DFT results

We ran r²SCAN+rVV10 on glassy In₁₁Sb₃₄Te₅₅ (remark: a learned potential made the glass) and found that its density is 5.900 g/cm³, its Young's modulus is 22.227 GPa, its mean coordination is 2.917, its mean bond length is 2.898 Å and its formation energy is -0.072 eV/atom.